- Σ9 (114)[1-10] symmetric tilt grain boundary in rock-salt TiN: PBEsol + Landauer transport (remark: the same calculation in r2SCAN missed its lab check on pure metals' clean boundaries) Sharvin-corrected specific resistance 1.98 fΩ m², mean electron reflection probability 70.3 %, ballistic Landauer conductance per unit area 0.3555 ×10¹⁵ S/m²
- OH-terminated amorphous Al2O3 (7.2 OH nm⁻²), reaction C2H3O2* + H2 → AcOH + H* at a full inhibitor layer of acetic acid (bound by AcOH + OH* → C2H3O2* + H2O; 5.4 per nm²), 1.11 nm² supercell: r2SCAN+rVV10 (remark: this method missed its lab check on layers' densities and losses; one patch of a glass that a learned potential made; the reference surface relaxed to a lower form; the slab has a lower form) barrier height measured from the adsorbed state 1.35 eV, apparent barrier (transition state vs. separated reactants) 1.25 eV, ΔE_r for forming the adsorbed products from the non-interacting reactants 1.20 eV, ΔE, separated reactants → separated products 1.91 eV, reaction energy for desorption of the gaseous product 0.71 eV
- hcp Ru (10-11)[1-210] symmetric tilt grain boundary containing Ge, one impurity atom per 0.66 nm²: RPBE (remark: only its sign in r2SCAN was checked against measurements) Rice-Wang strengthening energy per solute atom (positive = strengthening, negative = embrittling), solute left at its as-cleaved site -1.19 eV
- amorphous SiO2 with 4.1 OH per nm², reaction O-H* + MoCl5 → O-MoCl4* + HCl at a full inhibitor layer of 1,2,4-triazole (bound by triazole + OH* → C2H2N3* + H2O; 3.4 per nm²), 1.45 nm² cell: r2SCAN+rVV10 (remark: not checked against measurements; one patch of a glass that a learned potential made; the slab has a lower form) apparent barrier (transition state vs. separated reactants) 2.10 eV, barrier height measured from the adsorbed state 3.61 eV, increase in TS energy caused by the inhibitor, relative to the uninhibited surface, each at its best site 2.51 eV, ΔE_r for forming the adsorbed products from the non-interacting reactants 0.40 eV, ΔE, separated reactants → separated products 0.86 eV
- gas-phase dissociative electron attachment e⁻ + ReO3Me → ReO2Me + O⁻: ωB97M-V//ωB97X-D3(BJ) (remark: not checked against measurements) E_th (thermochemical, 0 K) 4.88 eV
- Si(110) bearing one H per top Si atom, following adsorption of 3.2 HCl per nm², 1.25 nm² surface cell: r2SCAN+rVV10 (remark: a rebuilt layer, which a real surface needn't reach; from a provisional projection) mean Cl-Si ICOHP for added Cl bonded to 1 Si -7.13 eV, mean BO(Cl–Si) by ICOBI, added Cl bonded to 1 Si 0.89
- a-InGaZnO (In:Ga:Zn = 1:1:4), O atom (of a hydroxyl; neighbours Zn at 2.05 Å (which has 4 O), Zn at 2.05 Å (4 O), Zn at 2.15 Å (4 O); H at 0.987 Å; 0.99 Å from the defect) at interstitial H (charge +1; as a hydroxyl; nearest metals Zn at 2.5 Å, Zn at 2.5 Å, Zn at 2.6 Å, Zn at 2.7 Å and Ga at 3.2 Å), spectral broadening 1 eV, measured ZnO peak used as the energy calibration standard: LAK with a full core hole on r2SCAN geometries (remark: not checked against measurements; a learned potential made the glass) O K-edge σ_abs at peak 1 of 3 1.27 Mb, O K-edge XAS intensity at the top of peak 2 of 3 (as a cross section) 1.43 Mb, O K-edge XANES peak cross-section (peak 3 of 3) 0.43 Mb
- α-GeTe, bismuth substituting for germanium: HSE06 d_min(Bi–Te), q = +1 2.96 angstrom, bismuth displacement from the lattice site in the +1 charge state 0.05 angstrom
- abstraction reaction Si2H6 + Br → SiH3SiH2 + HBr in the gas phase: ωB97X-D3(BJ) reaction entropy ΔS_r (298 K, 1 bar) 41.2 J/(mol K), ΣZPE(products) − ΣZPE(reactants) -8.7 kJ/mol
- the product complex of the gas-phase ligand exchange HfCl4 + Si2H6 → HfHCl3 + SiH3SiH2Cl, singlet: ωB97M-V//ωB97X-D3(BJ) (remark: not checked against measurements) 298 K enthalpy referenced to the isolated reactants 84.5 kJ/mol
- the reaction CCCCC* → CCCC* + C* on Ir(211): RPBE//rev-vdW-DF2 (remark: not checked against measurements) ΔE_r (each adsorbed species calculated separately) -0.09 eV
- ZnInGaO4 (space group R3m, No. 160), strontium substituting for indium, atoms exchanged with reservoirs of the pure elements: rev-vdW-DF2 with HSE06 band edges (remark: not checked against measurements) defect formation enthalpy with the Fermi energy at midgap -0.64 eV, energetically most favorable charge state, Fermi level halfway between VBM and CBM -1 e
- missing O atom at the (010) 180° domain wall of ferroelectric orthorhombic HfO2 (space group Pca2₁), with the tetragonal pattern kept and the polar layers in register, at -1% biaxial strain across the polar axis, charge +2, defect at (0.25, 0.75, 0.25) of the non-polar parent's cell, 3-fold O site, one defect per 53 Å² of wall, wall moving with oxygen staying in its cation tetrahedron: r2SCAN on r2SCAN+rVV10 geometries (remark: not checked against measurements; the wall slides freely from some places; uncorrected for its images' field, which can attract the wall) ΔE_barrier for the DW to pass the defect, overall, easier direction 0.806 eV, maximum cumulative energy rise as the domain wall passes the defect, harder direction 0.827 eV
- R3m InGaZnO4 with 11.1% of the Zn atoms replaced by W (1.4×10²¹ cm⁻³), non-SOC calculation, crystal with distinct Ga and Zn layers, ordered array of charge-neutral dopants, local symmetry C_s, undoped lattice constants from r2SCAN: r2SCAN (remark: not checked against measurements) Ω_cell × rms electron–dopant matrix element M_kk′ for k and k′ 0.73 Å⁻¹ apart at 1.51 eV from the band edge 9 eV Å³
- amorphous In-Ga-Zn oxide (In:Ga:Zn = 1:3:2), Ga atom (bonded to 4 O; 3.55 Å from the defect) at interstitial H (charge -1; as H on metal; nearest metals Zn at 1.9 Å, In at 1.9 Å, Ga at 2.6 Å, In at 2.8 Å and Zn at 2.8 Å): r2SCAN (remark: such values missed their lab check; a learned potential made the glass; usually not the lowest form at this charge; includes a lasting rearrangement of the glass) ⁷¹Ga quadrupolar coupling constant C_Q 33.2 MHz, quadrupole asymmetry parameter η 0.42
- clean Rh(100) surface after uptake of 0.9 O atoms/nm², 1.15 nm² surface cell: rev-vdW-DF2//r2SCAN+rVV10 (remark: r2SCAN+rVV10 missed its lab check on level shifts) Φ 5.45 eV, change in surface work function compared with the surface before modification 0.07 eV